Task: estimate the r²SCAN result for a (100) film of SrCo2Ga2 (about 10 Å thick, with Cd for the outermost Ga) (remark: doubtful).
Answer: work function 3.80 eV